First-principles data

## skutterudite IrAs3
HSEsol results
theoretical band gap: 0.74 eV

## GaBAsSb [#25], on the lattice of InBAsSb
PBEsol results
theoretical band gap: 0.00 eV